| Formula | Case | Theory | Remark | Result |
|---|---|---|---|---|
| CHCF2_ads on iridium (100) | - | rev-vdW-DF2 | - | Bader charge on the adsorbate (net) -0.49 e; ΔΦ_ads at an area of 1.19 nm² per adsorbate 0.09 eV; maximum harmonic vibrational wavenumber of the adsorbate 2967 1/cm |
| amorphous indium-zinc oxide (1:1 In:Zn) | Zn atom (bonded to 4 O; 3.69 Å from the defect) at an O vacancy (charge +2; the missing O was bonded to 1 In and 2 Zn; nearest metals Zn at 2.1 Å, Zn at 2.1 Å, In at 2.5 Å, In at 3.4 Å and Zn at 3.5 Å) | r²SCAN | not checked against measurements; a learned potential made the glass; without the cell's charged background, about 0.2 eV higher per unit of positive charge; with the core hole its sign may differ | initial-state chemical shift of the Zn 1s binding energy from its mean in the defect-free film 0.15 eV; ΔE_B(Zn 1s, initial state) with respect to the same site in the defect-free cell 0.60 eV |
| amorphous phase of La2Si2O7 | one N2 molecule, at one cell's bottleneck, in a ring of 2 La, 3 Si and 5 O atoms, centred 0.7 Å from the nearest atom of the undisturbed glass, closest contact N to O 2.47 Å | r²SCAN+rVV10 | a learned potential made the glass; bonds of the glass change | length of the diffusive jump over the energy barrier 5.3 Å; largest net host-atom displacement for the hop across the barrier 0.3 Å; hopping barrier for that one jump from its shallower minimum, using coarser settings 1.65 eV; hopping barrier for that one jump from its deeper minimum, using coarser settings 2.29 eV |
| 2H-phase MoTe2 (P63/mmc) with 4.17% Ta-for-Mo substitution (dopant concentration 5.4×10²⁰ cm⁻³) | layered bulk, periodic dopants (q = 0), undoped r2SCAN+rVV10 cell, w/o SOC | r²SCAN on r²SCAN+rVV10 geometries | the same calculation in HSE06 missed its lab check; the sampled k-points may miss some valleys | hole effective mass from the plasma frequency 1.37 mₑ; plasma energy E_p without background dielectric screening 0.737 eV |
| (001) silicon with ZrO2 over an interlayer of SiO2 | Zr atom (bonded to 1 H at 1.83 Å and 4 O at 1.97 to 2.18 Å; bonded to the added H; 1.1 Å into the amorphous SiO2 from the SiO2/ZrO2 interface nearest the channel's upper face) at interstitial H (charge -1; 2.7 Å into the amorphous SiO2 from the SiO2/ZrO2 interface nearest the channel's upper face) in a stack | r²SCAN ΔSCF on HSE06 geometries | atoms' shifts narrowly missed their lab check; one small model of the interface; a final state kept from drawing electrons into an empty level; without the defect, a final state kept from drawing electrons into an empty level | Zr 3d CLS vs. the same atom with the defect absent -0.88 eV |
| gaseous WOF4(NHMe2) | name: (dimethylamine)tetrafluorooxotungsten | binary-encounter-Bethe (BEB) theory on G0W0 levels//ωB97X-D3(BJ) | not checked against measurements | Maxwellian electron-impact ionization rate coefficient at T_e = 2 eV 1e-16 m³/s; Maxwellian electron-impact ionization rate coefficient at T_e = 3 eV 1.4e-15 m³/s; Maxwellian electron-impact ionization rate coefficient at T_e = 5 eV 1.3e-14 m³/s; Maxwellian electron-impact ionization rate coefficient at T_e = 10 eV 9.1e-14 m³/s |
| Si(100)-(2×1), with one Br on each dimer atom | etch step (*Si)2(*SiBr)SiBr + H2O(g) → (*Si)2(*SiBr)Si(OH) + HBr(g) (H2O replacing Br), 1.18 nm² cell | r²SCAN+rVV10 | the saddle covers only a later part of the step; the saddle may be that of another motion | Si-O distance at the transition state (a bond that the reaction forms) 1.67 Å; Br-H distance at the transition state (a bond that the reaction forms) 1.47 Å; scissile O–H bond length in the transition structure 1.58 Å; scissile Si–Br bond length in the transition structure 3.91 Å |
| Co(0001) (clean surface) | C atom (bonded to 2 H and 2 C; one of 2 alike) of intact adsorbed BuSH, at a coverage of 1.19/nm² | PBEsol ΔSCF on r²SCAN+rVV10 geometries | not checked against measurements; at best metastable, as a reacted form is lower; the hole is probably overscreened in this small cell | core-level C 1s binding-energy shift (relative to C bonded to 2 H and 2 C in gaseous BuSH, the lower in binding energy of 2 such, after adding the adsorbate-free surface's work function) -0.67 eV |